Calculated properties

trigonal cesium lead magnesium fluoride Cs3Pb2MgF9 (space group #164) by DFT (r2SCAN) → distance to the next valence band 1.38 eV